Computed values

- Zr₆Sn₂O [P4/mnc]: DFT-HSE06 density of states within about 0.4 eV of the Fermi level 0.487 states/eV per atom